Calculated properties

Crystal	Space group	Case	Method	Remark	Result
orthorhombic iridium monosilicide	No. 62	point defect Fe(Ir)	PBEsol on r²SCAN geometries	not checked against measurements	defect formation energy of dissolved Fe, chemical potentials fixed by bulk Fe and bulk Ir 0.75 eV
trigonal ditungsten carbide	No. 162	point defect Y(W)	DFT-r2SCAN	not checked against measurements	defect formation energy of dissolved Y, chemical potentials fixed by bulk Y and bulk W 0.10 eV
an extra Mn atom in amorphous HfO2	-	charge +4, Fermi level at mid-gap, mean over cells' lowest sites	DFT-r2SCAN	not checked against measurements; a learned potential made the glass; the glass settled further in some cells	insertion energy relative to bulk Mn 1.46 eV; solution energy with a gas-phase Mn atom as reference -1.76 eV
interstitially incorporated V in amorphous W36Si14N50	-	relaxed from the largest voids, site-averaged	RPBE on r²SCAN geometries	not checked against measurements; a learned potential made the glass; the glass settled further at some sites	insertion energy relative to bulk V -0.39 eV
tetragonal dititanium nitride	No. 136	point defect P(i), ground-state site, P displaces host N from its site, 6-fold Ti coordination, ejected N off the lattice, P supplied by PH3, H2 released	r²SCAN+rVV10 on rescaled r²SCAN geometries	not checked against measurements; the lowest interstitial has a host atom off its site, which may take a high barrier to reach; in the undisturbed crystal it would dissolve less, bind to vacancies more strongly and perhaps move faster	E_sol (no ZPE) 0.46 eV; solution energy including r2SCAN zero-point energy 0.30 eV
TaN	P-62m	Mg on Ta's site, the lowest of the inequivalent sites	PBEsol on r²SCAN geometries	not checked against measurements; may not be converged with the cell's size	defect formation energy of dissolved Mg, chemical potentials fixed by bulk Mg and bulk Ta 0.67 eV
a-As2Se3	-	one NO molecule, guest in the most stable position of one cell, its centre 2.8 Å from the nearest atom of the empty glass, nearest guest–host pair N–Se at 2.75 Å	rev-vdW-DF2 on r²SCAN+rVV10 geometries	not checked against measurements; a learned potential made the glass; the search can miss sites where the gas takes an electron or reacts	solution energy E_sol (gas-phase reference, negative = bound) -0.43 eV
an extra Ni atom in amorphous SiO2 of low density	-	charge +1, Fermi level at mid-gap, mean over cells' lowest sites	HSE06 on r²SCAN geometries	not checked against measurements; the glass is a bond-switching model	solution energy with a gas-phase Ni atom as reference -2.06 eV
cubic ruthenium monoaluminide	#221	Al-site Bi	RPBE on r²SCAN geometries	not checked against measurements	defect formation energy of dissolved Bi, chemical potentials fixed by bulk Bi and bulk Al 2.94 eV
hexagonal molybdenum phosphide	No. 187	point defect Be(Mo), element-rich limits at μi = μi(pure element) or where a vacancy formation energy reaches zero, other compounds neglected	DFT-r2SCAN	not checked against measurements	heat of solution of bulk beryllium at the Mo-rich limit 2.76 eV; heat of solution of bulk beryllium at the P-rich limit 1.34 eV
NbB2	P6/mmm	interstitial Cl, most stable site, Cl taken from HCl with release of H2	RPBE on rescaled r²SCAN geometries	not checked against measurements; the real crystal is probably full of vacancies, unlike this ideal one; the small cell strains the interstitial, raising its energy	E_sol (no ZPE) 12.17 eV; solution energy including r2SCAN zero-point energy 12.21 eV
hexagonal titanium diboride	No. 191	point defect Cd(B)	PBEsol on r²SCAN geometries	not checked against measurements; may not be converged with the cell's size	defect formation energy of dissolved Cd, chemical potentials fixed by bulk Cd and bulk B 8.18 eV
a-MgSiO3	-	one He atom, guest in the most stable position of one cell, its centre 2.76 Å from the nearest atom of the empty glass, nearest guest–host pair He–O at 2.77 Å	r²SCAN on r²SCAN+rVV10 geometries	not checked against measurements; a learned potential made the glass	solution energy E_sol (gas-phase reference, negative = bound) 0.02 eV
cubic Mo3Al intermetallic	No. 223	point defect La(Al)	optB86b-vdW on r²SCAN geometries	not checked against measurements	defect formation energy of dissolved La, chemical potentials fixed by bulk La and bulk Al 5.14 eV
hexagonal vanadium aluminum carbide	No. 194	point defect Mg(i)	optB86b-vdW on r²SCAN geometries	not checked against measurements; it pushes an atom of Al off its site	heat of solution of Mg from bulk magnesium 4.43 eV
hexagonal niobium nitride	No. 187	V_Nb–Cl complex, Cl adjacent to 6 N and 8 Nb, including the cost of creating the vacancy, HCl as Cl source with H2 as by-product, elemental reservoir for the removed Nb	r²SCAN+rVV10 on rescaled r²SCAN geometries	not checked against measurements	E_sol (no ZPE) 7.73 eV; solution energy including r2SCAN zero-point energy 7.73 eV